Co<sub>3</sub>Ni<sub>2</sub>Ir<sub>2</sub> (space group C2/m, No. 12) was studied in DFT (r2SCAN), where its electrons per atom (filled shells, Co 3d) equals 7.7, its band centre from the Fermi level (filled shells, Co 3d) equals -2.90 eV, its electrons per atom (filled shells, Ni 3d) equals 8.8, its band centre from the Fermi level (filled shells, Ni 3d) equals -2.33 eV, its electrons per atom (filled shells, Ir 5d) equals 8.0 and its band centre from the Fermi level (filled shells, Ir 5d) equals -3.70 eV.
CuAuBi (space group P-3m1, No. 164) was studied in r2SCAN+rVV10, where its electrons per atom (filled shells, Bi 6p) equals 3.3 and its band centre from the Fermi level (filled shells, Bi 6p) equals -2.94 eV.
Zr<sub>4</sub>Si<sub>3</sub>Sb<sub>5</sub> (space group P-4m2, No. 115) was studied in DFT (r2SCAN), where its electrons per atom (filled shells, Sb 5p) equals 3.4 and its band centre from the Fermi level (filled shells, Sb 5p) equals -2.95 eV.
YbFe<sub>4</sub>Cm<sub>3</sub>O<sub>12</sub> (space group Pm, No. 6) was studied in r2SCAN+U, where its electrons per atom (filled shells, Yb 5d) equals 1.1, its band centre from the valence band top (filled shells, Yb 5d) equals -3.37 eV, its electrons per atom (filled shells, Yb 4f) equals 13.1, its band centre from the valence band top (filled shells, Yb 4f) equals -1.77 eV, its electrons per atom (filled shells, Fe 3d) equals 5.7 and its band centre from the valence band top (filled shells, Fe 3d) equals -5.62 eV.
Remeika phase La<sub>3</sub>Ir<sub>4</sub>Sn<sub>13</sub> was studied in DFT (r2SCAN), where its electrons per atom (filled shells, La 5d) equals 2.2, its band centre from the Fermi level (filled shells, La 5d) equals -3.01 eV, its electrons per atom (filled shells, La 4f) equals 0.2, its band centre from the Fermi level (filled shells, La 4f) equals -1.65 eV, its electrons per atom (filled shells, Ir 5d) equals 8.1 and its band centre from the Fermi level (filled shells, Ir 5d) equals -3.04 eV.
Within r2SCAN+U, CoGa<sub>2</sub>TiO<sub>6</sub> (space group R3, No. 146) is found to have an electrons per atom (filled shells, Ti 3d) of 1.8, a band centre from the valence band top (filled shells, Ti 3d) of -3.77 eV, an electrons per atom (filled shells, O 2p) of 5.0 and a band centre from the valence band top (filled shells, O 2p) of -3.15 eV.
Within DFT (r2SCAN), Ni<sub>2</sub>Zn (space group C2/m, No. 12) is found to have an electrons per atom (filled shells, Ni 3d) of 9.0, a band centre from the Fermi level (filled shells, Ni 3d) of -1.84 eV, an electrons per atom (filled shells, Zn 3d) of 10 and a band centre from the Fermi level (filled shells, Zn 3d) of -7.46 eV.
La<sub>8</sub>Pd<sub>5</sub>Pt (space group I-4, No. 82) was studied in DFT (r2SCAN), where its electrons per atom (filled shells, La 5d) equals 2.1, its band centre from the Fermi level (filled shells, La 5d) equals -2.08 eV, its electrons per atom (filled shells, La 4f) equals 0.2, its band centre from the Fermi level (filled shells, La 4f) equals -2.18 eV, its electrons per atom (filled shells, Pd 4d) equals 9.2 and its band centre from the Fermi level (filled shells, Pd 4d) equals -3.59 eV.